LC-ωPBE-D3(BJ)/SMD//B3LYP-D4 predicts that Si–H oxidation in Si(SiH3)3–H (Si model cluster) by HO2⁻(aq) (stepwise oxidation mechanism, 2 additional explicit waters, etchant concentration 1 mol/L) (remark: this method missed its lab check) has a reactant-complex free energy at 25 °C, referenced to the free reactants of 34.4 kJ/mol, a free energy of the Si–O bond-forming transition state TS1 relative to the isolated reactants at 25 °C of 42.2 kJ/mol, a ΔGIM relative to the sum of the isolated reactants (adduct intermediate, T = 25 °C) of 42.3 kJ/mol, a ΔG(25 °C) for separated reactants → TS2 (Si–H and O–O cleavage with H–O formation and H transfer) of 127.2 kJ/mol and a G(product complex) − G(separated reactants) at 25 °C of -403.1 kJ/mol. LAK on r2SCAN geometries predicts that a Ga atom (bonded to 4 O; 3.65 Å from the defect) at an O vacancy holding one H (charge -1; as H on metal; the missing O was bonded to 1 Ga and 2 Zn; nearest metals Ga at 1.6 Å, Zn at 1.7 Å, Zn at 2.3 Å, Zn at 3.1 Å and Zn at 3.2 Å) in amorphous oxide with a metal composition of In:Ga:Zn = 1:1:4 (remark: such values missed their lab check; a learned potential made the glass; metals trap two of the electrons, and in HSE06 such forms are almost never as stable as charge +1) has a ⁷¹Ga quadrupole coupling constant (C_Q) of -16.6 MHz. DD-PBE0 on HSE06 geometries gives the magnesium–nitrogen complex (Mg_Ti–N_O) in anatase titanium dioxide (charge state 0, total spin 1/2, point group approx. Cs) an integrated spin density summed over all Mg sites of 0.00 electrons, an integrated spin density summed over all N sites of 0.66 electrons, an integrated spin density summed over all O sites of 0.36 electrons and an integrated spin density summed over all Ti sites of -0.01 electrons. HISS predicts that Hf_In defect near the interface between amorphous HfO2 and the amorphous In2O3 beneath it (1.6 Å into the amorphous In2O3 from interface 1, at a site bonded to 6 O, Fermi level at the VBM of amorphous In2O3, against hcp Hf and tetragonal In) (remark: one site in one model; a hybrid's energy for a metal is a doubtful reference; not checked against measurements) has a formation energy, charge state +1 of -9.15 eV. harmonic transition-state theory on optB88-vdW//rev-vdW-DF2 predicts that the reaction Co(iPr-amd)2* → Co(CH3CH(CH2)NC(CH3)NCH(CH3)CH3)(iPr-amd)* + H* on Co/Si-terminated CoSi(100) precovered with 5.1 Cl per nm² (1.56 nm² cell, iPr-amd: N,N'-diisopropylacetamidinate) (remark: the same calculation in rev-vdW-DF2 missed its lab check on clean surfaces' barriers; the surface itself rearranges; the layer rearranges into a higher form than its reference, and a lower one may exist; may be too fast, as any rise to the separated fragments isn't counted) has a log10 of the reactive sticking probability at 300 °C, assuming no blocking by the layer of -6.9. PBEsol on HSE06 geometries predicts that the zinc–lithium complex (Zn_Ga–Li_i) in beta-gallium oxide (C2/m, #12) (charge +1, spin 1/2, on the Ga site with 4 O at a mean 1.84 Å, about C1 symmetry, nucleus: O with 2 Ga at 1.90 to 2.01 Å and 1 Zn at 1.92 Å, with the most spin) has a ¹⁷O Fermi contact term of -44.7 MHz, an A_dip(¹⁷O) (A∥ = A_iso + 2A_dip) of -73.7 MHz, a ¹⁷O NQCC of -4.03 MHz and a local spin population from Voronoi analysis of 0.468 electrons. DFT-r2SCAN gives Cr on Ga's site in CuAu-I ordered InGaAs2 (P-4m2) (net spin 3 μB at charge 0 and 4 μB at charge -1) (remark: one charge would lose its carrier to a band; this method missed its lab check) a (0/1-) thermodynamic transition level above the valence band edge of 0.47 eV and a (0/1-) thermodynamic transition level below the conduction band edge of -0.17 eV. r2SCAN on HSE06 geometries predicts that the lutetium–niobium complex (Lu_Hf–Nb_Hf) in monoclinic hafnium oxide (P21/c, #14) (charge +1, spin 1/2, about C1 symmetry, nucleus: Hf with 7 O at 2.03 to 2.29 Å, 2.14 Å from the atom with the most spin) (remark: the isotropic part lacks core polarization) has an isotropic component of the ¹⁷⁷Hf hyperfine tensor of -16.9 MHz and a ¹⁷⁷Hf dipolar HFC A_dip (A∥ = A_iso + 2A_dip) of -0.66 MHz. HSE06 ΔSCF on r2SCAN+rVV10 geometries gives a C atom (in CH3; bonded to 3 H, and to Ge of the surface; one of 2 alike) of the adsorbed product of the step AlMe2* → AlMe* + Me* (earlier: AlMe3 monomer dissociates at its bond to Me) on clean Ge(100)-p(2×2) with buckled dimers (areal coverage of 0.78 per square nanometer) (remark: not checked against measurements; the product may have lower forms) a C 1s binding energy shift relative to C bonded to 3 H and Al in gas-phase trimethylaluminum of -0.89 eV. HSE06-D3(BJ)//r2SCAN+rVV10 gives the reaction Si-H* + In(acac)3 → Si-In(acac)2* + Hacac (ligand exchange on a hydrogen-ended surface) on Si(100)-(2×1):H (one H per dimer atom) (1.18 nm² surface cell) (remark: crowded by its periodic images; its k-points omit Γ, so the gap may be too wide) a computed HOMO–LUMO gap of the thin slab at the TS (including surface states) of 2.11 eV. r2SCAN+rVV10 predicts that a neutral N atom on Ge's site in chlorine-covered germanium (110) surface (surface cell area 1.36 nm²) (remark: this method missed its lab check; includes the strain of a crowded layer) has an E_seg (layer 6 → layer 2), negative if favorable of -0.78 eV, an E_seg (layer 6 → layer 3), negative if favorable of -0.24 eV, a segregation energy from layer 6 to layer 4, negative if favorable of -0.11 eV and a segregation energy from the sixth atomic layer to the top atomic layer, with that site's Cl released to the gas as ½ Cl2 (negative if favourable) of -0.81 eV. DFT-HSE06 gives the chlorine–oxygen complex (Cl_O–O_i) in monoclinic zirconia (charge -2, spin 1/2, on the O site with 3 Zr at a mean 2.09 Å, about C1 symmetry, nucleus: Zr with 7 O at 2.06 to 2.28 Å, 3.15 Å from the atom with the most spin) (remark: hardly checked against measurements for such a metal; the orbital term is left out, and may be large; the isotropic part lacks core polarization) an axial hyperfine parameter b of ⁹¹Zr (defined by A∥ = a + 2b) of -5.74 MHz. r2SCAN on HSE06 geometries gives rhenium at the silicon position in 4H-silicon carbide (P63mc, #186) (4H polytype, charge 0, spin 1/2, on the hexagonal site of Si, about Cs symmetry, nucleus: C with 3 Si at 1.88 Å and 1 Re at 2.00 Å, 2.0 Å from the atom with the most spin, mean of 3 alike) (remark: a mean over unlike nuclei or directions; in a test radical the isotropic part was over 25% off the all-electron value) an isotropic HFCC for ¹³C of -9.48 MHz and a b(¹³C) (where A∥ = a + 2b) of 1.63 MHz. r2SCAN+rVV10//rev-vdW-DF2 predicts that the reaction Ru(Me-amd)2(CO)2* → Ru(CH3NC(CH3)NCH2)(Me-amd)(CO)2* + H* on Ru(10-15) precovered with 1.8 Me-amd per nm² (1.69 nm² cell, Me-amd: N,N'-dimethylacetamidinate) (remark: the same calculation in rev-vdW-DF2 missed its lab check on clean surfaces' barriers) has an energy barrier for the surface reaction from the adsorbed initial state of 0.76 eV and an Ea,app (from the gas-phase reactant) of -4.04 eV. DFT-r2SCAN predicts that monoclinic (P21/c) ZrO2 where La and Sc occupy 6.25% and 6.25% of the cation sites and compensating vacancies occupy 3.12% of the O sites (fully relaxed, single Zr28La2Sc2O62 SQS) (remark: not checked against measurements; a more distorted form of the stress-free polar phase is lower) has a ΔE vs. Pca2_1 of -30.8 meV per formula unit. HISS gives an N vacancy near the interface of Al2SiO5 on GaN(0001) (4.1 Å into the GaN from interface 1, the Ga face, (0001), of GaN against Al2SiO5, at a site bonded to 4 Ga, Fermi level at the VBM of GaN, against N2 molecules) (remark: one site in one model; not checked against measurements) a formation energy, charge state +3 of -0.53 eV, a formation energy, charge state +2 of 0.31 eV, a formation energy, charge state +1 of 1.12 eV, a formation energy, charge state 0 of 4.61 eV and a formation energy, charge state -1 of 8.18 eV.